Ni4In3Sn3 (P2/c), 2 + 2 superlattice; r2SCAN meta-GGA; formation energy per atom -0.12 eV/atom
B₂AsP (P-4m2), (1+1) SL; MGGAC; E_onset (α = 10 μm⁻¹) 4.176 eV; optical reflectance for 589 nm light 24.66 %; n(589 nm) 2.973; optical constant k at λ = 589 nm 0.007; n(193 nm) 4.986; optical constant k at λ = 193 nm 3.023
ordered IrSn₀.₅Ge₀.₅ (P-6m2), (3+3) SL; PET-OMat-S (machine-learned potential); mean atomic volume 18.3 Å3/atom
Zn₄S₂TeSe (I-4), (1+1) SL; DFT (PBEsol); calculated band-gap energy 1.43 eV
SiSe2 (I-42d); DFT (PBEsol); shear modulus (VRH average) 15.34 GPa; Hill-averaged Young's modulus 37.71 GPa; single-crystal elastic constant C11 45.95 GPa; single-crystal elastic constant C12 -1.66 GPa; single-crystal elastic constant C13 22.81 GPa; single-crystal elastic constant C33 38.43 GPa
Ru6Co4CuNi (P3m1), 1 + 1 superlattice; r2SCAN meta-GGA; net magnetization 0.67 μB/atom
Ta₄V₂FeRu intermetallic (P4/mmm), (1+1) SL; r2SCAN meta-GGA; formation energy per atom -0.20 eV/atom
Y₂N (yttrium nitride) (P6₃mc); LAK (remark: doubtful: it includes the strain energy of another functional's geometry); formation energy per atom -1.16 eV/atom
CoSe, sheet, two layers, parallel, Se over a hollow; r2SCAN meta-GGA; mean density of states in a window of roughly ±0.2 eV centred on E_F 0.852 states/eV per atom
U₂SbAsSe₂ (P-4m2), (1+1) SL; SevenNet-0 (machine-learned potential); shear modulus (VRH average) 30.52 GPa; Hill-averaged Young's modulus 80.90 GPa; highest Γ-point phonon frequency of the simulation cell 154.6 cm^-1; ν (Hill average) 0.325; speed of sound (longitudinal, polycrystalline) 3.460 km/s; S-wave velocity of the polycrystalline material 1.761 km/s
TaMoIr4Co2 (Pm), 1 + 1 superlattice; PET-OMat-S (machine-learned potential); formation energy per atom -0.39 eV/atom
RuNiSrSiGe (Imm2), (1+1) SL; SevenNet-0 (machine-learned potential); mean atomic volume 18.6 Å3/atom